DFT-r2SCAN predicts that CaZr<sub>4</sub>Zn<sub>5</sub> in P4/mmm has a nearest neighbours (Zr–Zn) of 2.82 Å and a nearest neighbours (Ca–Zn) of 3.14 Å. DFT-r2SCAN gives Ta<sub>5</sub>VIr<sub>2</sub> in P-4m2 a nearest neighbours (Ta–V) of 2.52 Å, a nearest neighbours (Ta–Ta) of 2.55 Å and a nearest neighbours (Ta–Ir) of 2.81 Å. DFT-r2SCAN gives IrTa(PO<sub>4</sub>)<sub>3</sub> in P1 a nearest neighbours (P–O) of 1.50 Å, a nearest neighbours (Ta–O) of 1.94 Å and a nearest neighbours (Ir–O) of 1.95 Å. r²SCAN+rVV10 predicts that C<sub>5</sub>H<sub>6</sub>Br<sub>2</sub>N<sub>2</sub> in Cmce has a nearest neighbours (H–N) of 1.01 Å, a nearest neighbours (C–H) of 1.08 Å, a nearest neighbours (C–N) of 1.32 Å, a nearest neighbours (C–Br) of 1.88 Å and a nearest neighbours (H–Br) of 2.35 Å. r²SCAN+rVV10 predicts that Li2ScInCl6 in R-3 has a nearest neighbours (Sc–Cl) of 2.49 Å, a nearest neighbours (Li–Cl) of 2.50 Å and a nearest neighbours (In–Cl) of 3.15 Å. r²SCAN+rVV10 predicts that RbKGa<sub>2</sub>Cl<sub>8</sub> in R-3 has a nearest neighbours (Ga–Cl) of 2.18 Å, a nearest neighbours (K–Cl) of 3.14 Å and a nearest neighbours (Rb–Cl) of 3.45 Å. DFT-r2SCAN gives Mg<sub>2</sub>ZnWO<sub>6</sub> in R3 a nearest neighbours (W–O) of 1.84 Å, a nearest neighbours (Zn–O) of 1.92 Å and a nearest neighbours (Mg–O) of 2.04 Å. DFT-r2SCAN predicts that HgThV2O8 in I-4m2 has a nearest neighbours (V–O) of 1.71 Å, a nearest neighbours (Th–O) of 2.33 Å and a nearest neighbours (Hg–O) of 2.37 Å. r²SCAN+rVV10 predicts that Li<sub>2</sub>TlInCl<sub>6</sub> in R-3 has a nearest neighbours (Li–Cl) of 2.51 Å, a nearest neighbours (In–Cl) of 2.52 Å and a nearest neighbours (Tl–Cl) of 3.18 Å. DFT-r2SCAN predicts that CaY2In3 in P4/mmm has a nearest neighbours (Y–In) of 3.25 Å and a nearest neighbours (Ca–In) of 3.29 Å. DFT-r2SCAN predicts that La<sub>2</sub>Mn<sub>3</sub>CuGe<sub>4</sub> in P-4m2 has a nearest neighbours (Cu–Ge) of 2.50 Å, a nearest neighbours (Mn–Ge) of 2.50 Å and a nearest neighbours (La–Ge) of 3.26 Å. DFT-r2SCAN predicts that Sc<sub>3</sub>CuAl<sub>3</sub>Sn<sub>2</sub> in P-62m has a nearest neighbours (Cu–Al) of 2.57 Å, a nearest neighbours (Sc–Cu) of 2.71 Å and a nearest neighbours (Al–Sn) of 2.81 Å. r²SCAN+U predicts that Li<sub>2</sub>CdMoF<sub>8</sub> in C2/m has a nearest neighbours (Mo–F) of 1.92 Å, a nearest neighbours (Li–F) of 1.93 Å and a nearest neighbours (Cd–F) of 2.11 Å. r²SCAN+U gives NaNiTc2O8 in C2/m a nearest neighbours (Tc–O) of 1.70 Å, a nearest neighbours (Ni–O) of 2.01 Å and a nearest neighbours (Na–O) of 2.36 Å. r²SCAN+rVV10 predicts that TlCu2RuCl8 in P-1, no. 2 has a nearest neighbours (Cu–Cl) of 2.23 Å, a nearest neighbours (Ru–Cl) of 2.29 Å and a nearest neighbours (Tl–Cl) of 3.10 Å. DFT-r2SCAN gives CaPd8Al4 in I4/mmm a nearest neighbours (Pd–Al) of 2.57 Å and a nearest neighbours (Ca–Pd) of 2.96 Å. DFT-r2SCAN predicts that BaPtGaAl<sub>2</sub> in I4mm has a nearest neighbours (Pt–Al) of 2.54 Å, a nearest neighbours (Ga–Al) of 2.72 Å and a nearest neighbours (Ba–Ga) of 3.34 Å. DFT-r2SCAN gives K<sub>2</sub>B<sub>2</sub>Se<sub>3</sub>O<sub>10</sub> in Pnma a nearest neighbours (B–O) of 1.42 Å, a nearest neighbours (Se–O) of 1.64 Å and a nearest neighbours (K–O) of 2.67 Å. DFT-r2SCAN predicts that TaNbPdPt in P4mm has a nearest neighbours (Ta–Pt) of 2.69 Å and a nearest neighbours (Nb–Pd) of 2.71 Å. r²SCAN+U+rVV10 predicts that RbFeRuCl<sub>6</sub> in C2 has a nearest neighbours (Ru–Cl) of 2.35 Å, a nearest neighbours (Fe–Cl) of 2.46 Å and a nearest neighbours (Rb–Cl) of 3.23 Å. r²SCAN+U gives KUBr5 in C2/c a nearest neighbours (U–Br) of 2.72 Å and a nearest neighbours (K–Br) of 3.32 Å. r²SCAN+U predicts that Rb<sub>2</sub>NaNi<sub>2</sub>F<sub>7</sub> in I4/mmm has a nearest neighbours (Ni–F) of 1.96 Å, a nearest neighbours (Na–F) of 2.75 Å and a nearest neighbours (Rb–F) of 2.84 Å. DFT-r2SCAN gives TaRh<sub>3</sub>Zn<sub>2</sub> in Cmmm a nearest neighbours (Ta–Rh) of 2.59 Å and a nearest neighbours (Rh–Zn) of 2.60 Å. r²SCAN+rVV10 predicts that K<sub>2</sub>LiMgCl<sub>5</sub> in Cmc2<sub>1</sub> has a nearest neighbours (Li–Cl) of 2.25 Å, a nearest neighbours (Mg–Cl) of 2.42 Å and a nearest neighbours (K–Cl) of 3.02 Å. DFT-r2SCAN gives Li<sub>3</sub>(N<sub>2</sub>H<sub>4</sub>)(BH<sub>4</sub>)<sub>3</sub> in P2<sub>1</sub> a nearest neighbours (N–H) of 1.02 Å, a nearest neighbours (B–H) of 1.21 Å and a nearest neighbours (Li–H) of 1.92 Å. r²SCAN+U predicts that V3O5F in C2/m has a nearest neighbours (V–O) of 1.76 Å and a nearest neighbours (V–F) of 2.01 Å. DFT-r2SCAN gives Y5Mn2Bi in I4/mcm a nearest neighbours (Mn–Mn) of 2.91 Å, a nearest neighbours (Y–Mn) of 3.02 Å and a nearest neighbours (Y–Bi) of 3.34 Å. r²SCAN+rVV10 predicts that Ag<sub>6</sub>RhBr<sub>12</sub> in R-3 has a nearest neighbours (Rh–Br) of 2.48 Å and a nearest neighbours (Ag–Br) of 2.60 Å. DFT-r2SCAN gives Ba3Pt7Cu2 in R-3m a nearest neighbours (Pt–Cu) of 2.59 Å, a nearest neighbours (Pt–Pt) of 2.79 Å, a nearest neighbours (Ba–Cu) of 3.22 Å and a nearest neighbours (Ba–Pt) of 3.24 Å. DFT-r2SCAN predicts that NaUPd<sub>6</sub> in P4/mmm has a nearest neighbours (Pd–Pd) of 2.84 Å, a nearest neighbours (U–Pd) of 2.84 Å and a nearest neighbours (Na–Pd) of 2.86 Å. DFT-r2SCAN gives Sc5Ga2Bi2 in Cmce a nearest neighbours (Ga–Ga) of 2.72 Å, a nearest neighbours (Sc–Ga) of 2.83 Å and a nearest neighbours (Sc–Bi) of 3.03 Å. r²SCAN+rVV10 gives KGdMnSe<sub>3</sub> in Cmcm a nearest neighbours (Mn–Se) of 2.47 Å, a nearest neighbours (Gd–Se) of 2.89 Å and a nearest neighbours (K–Se) of 3.32 Å.